| formula | symmetry | case | method | remark | result |
|---|---|---|---|---|---|
| monoclinic HfO$_2$ | P2$_1$/c, No. 14 | Pb incorporated on the Hf sublattice, total spin moment of 0 μB in the 0 charge state and 1 μB in the -1 charge state | DD-r2SCAN | one charge is never the lowest (negative U); the host also self-traps holes; such values missed their lab check | vertical emission energy for recombination of a valence band hole with the defect in charge state -1 2.60 eV; Franck-Condon photoionization energy for hole release from charge 0 5.06 eV |
| wurtzite GaN | P63mc | interstitial W, net spin 1 μB at charge +3 and 2 μB at charge +2, in a metastable form at charge +2 | hybrid DFT (HSE06) | such energies were too low in their lab check | classical (Franck-Condon) emission energy for radiative electron capture at charge +3 0.54 eV; vertical electron photoionization energy of the defect in charge state +2 1.84 eV; vertical emission energy for recombination of a valence band hole with the defect in charge state +2 1.38 eV; Franck-Condon photoionization energy for hole release from charge +3 2.68 eV |
| β-Si3N4 | P63/m | Bi on Si's site, net spin 1 μB at charge 0 and 0 μB at charge -1, in a metastable form at charge -1 | hybrid DFT (HSE06) | one charge is never the lowest (negative U); such energies were too low in their lab check | classical (Franck-Condon) emission energy for radiative electron capture at charge 0 2.13 eV; vertical electron photoionization energy of the defect in charge state -1 3.98 eV; vertical emission energy for recombination of a valence band hole with the defect in charge state -1 1.79 eV; Franck-Condon photoionization energy for hole release from charge 0 3.63 eV |
| quartz (SiO$_2$) | P3$_2$21, No. 154 | Hf-H pair (Hf$_{Si}$–H$_{i}$), spin-polarized, total moment 1 μB at charge state 0 and 0 μB at charge state -1, not the lowest-energy structure but a metastable one at charge state -1 | HISS | one charge is never the lowest (negative U); such values missed their lab check | classical (Franck-Condon) emission energy for radiative electron capture at charge 0 1.61 eV; vertical electron photoionization energy of the defect in charge state -1 5.92 eV; vertical emission energy for recombination of a valence band hole with the defect in charge state -1 3.06 eV; Franck-Condon photoionization energy for hole release from charge 0 7.36 eV |
| diamond cubic Si | Fd-3m | Au on Si's site next to In on Si's site, net spin 2 μB at charge 0 and 1 μB at charge -1 | DFT (r2SCAN) | the spin is unsure; a lower electronic state was found; such energies were too low in their lab check | classical (Franck-Condon) emission energy for radiative electron capture at charge 0 0.21 eV; vertical electron photoionization energy of the defect in charge state -1 0.40 eV; vertical emission energy for recombination of a valence band hole with the defect in charge state -1 0.38 eV; Franck-Condon photoionization energy for hole release from charge 0 0.57 eV |
| monoclinic ZrO$_2$ | P2$_1$/c, No. 14 | Re incorporated on the Zr sublattice, total spin moment of 1 μB in the +2 charge state and 2 μB in the +1 charge state | hybrid DFT (HSE06) | the host also self-traps holes; such energies were too low in their lab check | vertical emission energy for recombination of a valence band hole with the defect in charge state +1 1.05 eV; Franck-Condon photoionization energy for hole release from charge +2 3.04 eV |
| 4H-SiC | - | carbon divacancy (V$_{C}$–V$_{C}$), both on k sites of C, spin moment 1 μB in charge state +1 and 0 μB in charge state 0 | HISS | such values missed their lab check | classical (Franck-Condon) emission energy for radiative electron capture at charge +1 1.07 eV; vertical electron photoionization energy of the defect in charge state 0 2.20 eV; vertical emission energy for recombination of a valence band hole with the defect in charge state 0 1.48 eV; Franck-Condon photoionization energy for hole release from charge +1 2.61 eV |
| zinc blende Si$_{0.5}$Ge$_{0.5}$ | F$\bar{4}$3m, No. 216 | vacancy-F pair (V$_{Si}$–F$_{i}$), ordered compound, not a random alloy, M$_{tot}$(q = +1) = 0 μB, M$_{tot}$(q = 0) = 1 μB | HISS | the same atoms are lower as another defect; such values missed their lab check | classical (Franck-Condon) emission energy for radiative electron capture at charge +1 0.71 eV; vertical electron photoionization energy of the defect in charge state 0 1.08 eV; vertical emission energy for recombination of a valence band hole with the defect in charge state 0 0.27 eV; Franck-Condon photoionization energy for hole release from charge +1 0.64 eV |